First-principles data

phosphorus interstitial in amorphous Ti47N33O20 (largest interstitial voids as initial sites, relaxed, arithmetic mean over sites) was studied in RPBE on r²SCAN geometries (remark: not checked against measurements; a learned potential made the glass; the glass settled further at some sites), where its solution energy (against bulk P) equals 0.09 eV.
Within rev-vdW-DF2, the band of the O-H stretch of hydrogen-bonded OH bonded to Si (one mode per cell) at the reacting site after the step O-SiMe3* + AlMe2(OiPr) → O-AlMe(OiPr)* + SiMe4 (earlier: SiMe3(NMe2) binds at O-H and loses NMe2 as HNMe2) on (101)-oriented alpha-cristobalite SiO2 with 4.9 Q3 Si-OH surface sites per nm² (simulation cell of 1.6 nm²) (remark: the product may have lower forms) is found to have a mean length of the stretching bonds of 1.023 Å.
polar orthorhombic Hf0.5Zr0.5O2 (space group Pca2_1) with 3.12% of the cations replaced by Ge and 3.12% by Ce (unstressed, one Hf15Zr15GeCeO64 special quasi-random structure, single-domain, long axis labelled 1, positive 3 along the polarization relative to the fluorite parent phase) was studied in r²SCAN+rVV10, where its clamped-ion piezoelectric constant e33 equals 0.62 C/m², its internal-strain part of the piezoelectric constant e33 equals -2.24 C/m² and its clamped-ion elastic constant C33 equals 437 GPa.
the aqueous complexation reaction [Ir(H2O)6]3+ + C6H5N3 = [Ir(C6H5N3)(H2O)5]3+ + H2O (ligand, in any protonation state: benzotriazole) was studied in ωB97M-V/SMD//B3LYP-D4 with no outer waters (remark: this method missed its lab check; the method's mean absolute error on like measurements is 9.3 log units), where its log10 of the binding constant at 25 °C equals 9.4 and its standard Gibbs energy of reaction at 25 °C equals -53.7 kJ/mol.
The band of the rock of NH2 bonded to Si (one mode per cell) at the reacting site after the step N-H* + HfCl4 → N-HfCl3* + HCl on β-phase Si3N4 (0001) surface with areal densities of 6.0 NH2/nm² and 6.0 NH/nm² (simulation cell of 1.5 nm²) was studied in GGA-PBEsol (remark: such values missed their lab check in r2SCAN+rVV10; the product may have lower forms; less sure, as it couples to atoms that were held), where its harmonic wavenumber equals 796 cm-1.
Within r²SCAN molecular dynamics, the recoil ejection of SiF from the surface of Si(110), with one H on each top Si atom, then modified (H replaced by F: 7.2 per nm²) (kick along the outward normal to the group SiF as a whole, which has 3 Si-Si bonds to the surface and whose Si lies 1.33 Å below the highest atom, 1.25 nm² cell at 0 K, one trajectory after a recoil of 8.874 eV) is found to have a force pulling the SiF back (at 115.29 fs) of 0.41 eV/Å and a force pulling the SiF back (at 155.79 fs) of 0.08 eV/Å.
gaseous Sn(OAc)2 (name: bis(acetato)tin) was studied in G0W0@ωB97X-D3(BJ)//ωB97X-D3(BJ) (remark: not checked against measurements), where its binding energy of occupied level 8 (counted from the highest, with levels of like energy grouped) equals 16.1 eV, its binding energy of occupied level 9 (counted from the highest, with levels of like energy grouped) equals 16.2 eV, its binding energy of occupied level 10 (counted from the highest, with levels of like energy grouped) equals 16.5 eV, its binding energy of occupied level 11 (counted from the highest, with levels of like energy grouped) equals 16.7 eV, its binding energy of occupied level 12 (counted from the highest, with levels of like energy grouped) equals 18.4 eV and its binding energy of occupied level 13 (counted from the highest, with levels of like energy grouped) equals 19.0 eV.
MoCp2Cl2 adsorbed on Mo(110) precovered with 9.1 O per nm² (A = 1.75 nm²) was studied in rev-vdW-DF2 (remark: this method missed its lab check on clean surfaces; an adsorbed state may be short-lived; it may split as it lands; it binds differently on the clean surface), where its change in adsorption energy from the clean surface (positive if weaker) equals 0.75 eV.
Within HSE, interstitial O near the interface of SiO2 on the polar faces of Al0.25Ga0.75N (0.4 Å into the amorphous SiO2 from interface 2, the N face, (000-1), of Al0.25Ga0.75N against SiO2, bonded to 1 N + 1 Si at charge +1, bonded to 1 Al + 1 Ga + 1 Si at charge -2) (remark: one site in one model) is found to have a net spin moment (charge state +1) of 1 μB, a length of the O atom's shortest bond, to N (charge state +1) of 1.478 Å, an intrinsic atomic orbital (IAO) charge of the O atom (charge state +1) of -0.56 e and a largest Hirshfeld spin of one atom, on N (charge state +1) of 0.76 μB.
Within HSE06 on r²SCAN+rVV10 geometries, wurtzite Al0.75Sc0.25N with Zn on 2.08% of the cation sites and Hf on 2.08% of the cation sites (stress-free, one quasi-random Al34Sc12HfZnN48 cell, uniform polarization reversal through the layered hexagonal structure) (remark: not checked against measurements) is found to have a switching barrier of 111.5 meV per formula unit.
Ru(EtCp)2 adsorbed on hydroxylated monoclinic HfO2(001), with 7.6 bridging OH per nm² (molecular adsorption, coverage 0.95 nm⁻²) was studied in rev-vdW-DF2//r²SCAN+rVV10 (remark: not checked against measurements), where its adsorption energy (negative if bound) equals -0.88 eV.
Within HSE, Cl_Se in α-germanium selenide (remark: a charge may not be stable; this method missed its lab check) is found to have a transition level below conduction band (+1/-1) of 0.09 eV.